DFT results

Crystal & Symmetry & System & Functional & Remark & Result \\
\hline
In₄AsPSb₂ & Pm, #6 & uniaxially strained by +2% along [100] & GGA-PBE & - & energy relative to the unstrained cell 1.653 meV/atom; uniaxial stress, positive in tension 0.847 GPa \\
B2 LuAu & Pm-3m & +3% biaxial strain in the (001) plane & SevenNet-0 (machine-learned potential) & - & energy relative to the unstrained cell 9.386 meV/atom; mean in-plane stress, positive in tension 2.426 GPa \\
hexagonal close-packed Ir & - & -3% isotropic strain within the (112̄0) plane & GFN1-xTB (tight binding) & - & energy relative to the unstrained cell 34.24 meV/atom; mean in-plane stress, positive in tension -12.09 GPa \\
Co₃Mn & R3̄m, #166 & -0.5% isotropic strain within the (0001) plane & SevenNet-0 (machine-learned potential) & - & energy relative to the unstrained cell 0.664 meV/atom; mean in-plane stress, positive in tension -2.166 GPa \\
Ir₂GeSi & Pmn2₁, #31 & uniaxially strained by -3% along [100] & PET-OMAD-S (machine-learned potential) & - & energy relative to the unstrained cell 0.719 meV/atom; uniaxial stress, positive in tension -0.364 GPa \\
rhombohedral Sb & R3̄m, #166 & uniaxially strained by -0.75% along [0001] & GGA-PBEsol & - & energy relative to the unstrained cell 0.380 meV/atom; uniaxial stress, positive in tension -0.311 GPa \\
Fe2Co3Pt3 & P4mm & +1% uniaxial strain along [100], other dimensions held & PET-OMat-S (machine-learned potential) & - & energy relative to the unstrained cell 1.000 meV/atom; uniaxial stress, positive in tension 2.417 GPa \\
Hf₂SSe₂Te & - & sheet, ε_biax = -0.8% in plane & GGA-PBEsol & - & energy relative to the unstrained cell 1.333 meV/atom; mean in-plane stress, positive in tension -0.598 N/m \\
MoW₄N₅ & P6̄m2, #187 & +1% isotropic strain within the (0001) plane & SevenNet-0 (machine-learned potential) & - & energy relative to the unstrained cell 4.524 meV/atom; mean in-plane stress, positive in tension 6.763 GPa \\
Pb₆S₃SeTe₂ & P2/m, #10 & -1.5% isotropic strain within the (001) plane & GGA-PBE & - & energy relative to the unstrained cell 2.797 meV/atom; mean in-plane stress, positive in tension -1.010 GPa \\
Zn₃PSb & Pmm2, #25 & -1.2% isotropic strain within the (001) plane & MACE-MPA-0 (machine-learned potential) & - & energy relative to the unstrained cell 1.024 meV/atom; mean in-plane stress, positive in tension -0.636 GPa \\
FeCo & C2/m, #12 & uniaxially strained by +3% along [010] & SevenNet-0 (machine-learned potential) & - & energy relative to the unstrained cell 4.044 meV/atom; uniaxial stress, positive in tension 4.424 GPa \\
Cd6S3Se2Te & Cm & +1% uniaxial strain along [100], other dimensions held & PET-OMat-S (machine-learned potential) & - & energy relative to the unstrained cell 0.625 meV/atom; uniaxial stress, positive in tension 0.696 GPa \\
In3Ga3Al2N8 & Cm & +1.5% biaxial strain in the (100) plane & GFN1-xTB (tight binding) & - & energy relative to the unstrained cell 3.270 meV/atom; mean in-plane stress, positive in tension 2.378 GPa \\
InAlPAs & Pmm2 & -3% biaxial strain in the (001) plane & GGA-PBE & - & energy relative to the unstrained cell 14.65 meV/atom; mean in-plane stress, positive in tension -3.173 GPa \\
Zn₂MgO₃ & Imm2, #44 & uniaxial ε_[001] = +2.4%, ε⊥ = 0 & rigid-ion Morse (force field) & - & energy relative to the unstrained cell 3.298 meV/atom; uniaxial stress, positive in tension 3.703 GPa \\
TiSi₃C₄ & P3m1, #156 & +1.6% isotropic strain within the (0001) plane & PET-MAD-S 1.6+D3(BJ) (machine-learned potential) & - & energy relative to the unstrained cell 8.634 meV/atom; mean in-plane stress, positive in tension 7.730 GPa \\
Hf₂ZrS₄Se₂ & P3m1, #156 & -1% isotropic strain within the (0001) plane & PBE+D3(BJ) & - & energy relative to the unstrained cell 2.440 meV/atom; mean in-plane stress, positive in tension -1.634 GPa \\
2H-ZnS & - & +2% isotropic strain within the (101̄0) plane & Stillinger-Weber (force field) & - & energy relative to the unstrained cell 4.538 meV/atom; mean in-plane stress, positive in tension 1.790 GPa \\
Cs₂O₆IBr & Cm, #8 & -3% biaxial strain parallel to (001), zero out-of-plane strain & revPBE+D3(BJ) & - & energy relative to the unstrained cell 6.151 meV/atom; mean in-plane stress, positive in tension -1.760 GPa \\
Cu₇Ir & P4/mmm, #123 & uniaxially strained by -1.5% along [110] & SevenNet-l3i5 (machine-learned potential) & - & energy relative to the unstrained cell 1.199 meV/atom; uniaxial stress, positive in tension -2.162 GPa \\
wurtzite MgTe & - & -1% isotropic strain within the (112̄0) plane & GGA-PBE & - & energy relative to the unstrained cell 1.105 meV/atom; mean in-plane stress, positive in tension -0.500 GPa \\
Au2PdIn3Sn6 & Cm & -0.75% biaxial strain in the (100) plane & PET-OMAD-S (machine-learned potential) & - & energy relative to the unstrained cell 0.533 meV/atom; mean in-plane stress, positive in tension -0.451 GPa \\
YLaO₃ & P3m1, #156 & uniaxially strained by +2% along [0001] & MACE-MPA-0 (machine-learned potential) & - & energy relative to the unstrained cell 1.859 meV/atom; uniaxial stress, positive in tension 1.993 GPa \\
Ni₃Y₂LuSb₃ & P3m1, #156 & uniaxially strained by -1% along [112̄0] & PET-MAD-S 1.6+D3(BJ) (machine-learned potential) & - & energy relative to the unstrained cell 1.040 meV/atom; uniaxial stress, positive in tension -1.579 GPa \\
AlCuCl₄ & P2/m, #10 & uniaxially strained by -2.4% along [100] & HSE06 hybrid DFT & doubtful: it includes the strain energy of another functional's geometry & energy relative to the unstrained cell 5.944 meV/atom \\
Cd₄SSeTe₂ & P3m1, #156 & uniaxially strained by -2% along [0001] & Stillinger-Weber (force field) & - & energy relative to the unstrained cell 2.838 meV/atom; uniaxial stress, positive in tension -1.504 GPa \\
SnMgSeTe & P4/mmm, #123 & uniaxially strained by +1.5% along [110] & PET-OMat-S (machine-learned potential) & - & energy relative to the unstrained cell 1.870 meV/atom; uniaxial stress, positive in tension 1.431 GPa \\
VTiO₄ & P2₁/c, #14 & -1.5% biaxial strain parallel to (001), zero out-of-plane strain & PET-OMat-S (machine-learned potential) & - & energy relative to the unstrained cell 7.467 meV/atom; mean in-plane stress, positive in tension -7.833 GPa \\
Ga₃In₂PSb₄ & R3m, #160 & -3% isotropic strain within the (101̄0) plane & PET-MAD-S 1.6 (machine-learned potential) & - & energy relative to the unstrained cell 16.43 meV/atom; mean in-plane stress, positive in tension -3.026 GPa \\
cubic perovskite CsCdF3 & Pm-3m & +2% biaxial strain in the (001) plane, other dimensions held & SevenNet-0 (machine-learned potential) & - & energy relative to the unstrained cell 5.679 meV/atom; mean in-plane stress, positive in tension 2.259 GPa \\
SnNiSe & P2₁3, #198 & -3% biaxial strain parallel to (111), zero out-of-plane strain & PET-MAD-S 1.6 (machine-learned potential) & - & energy relative to the unstrained cell 26.00 meV/atom; mean in-plane stress, positive in tension -8.042 GPa \\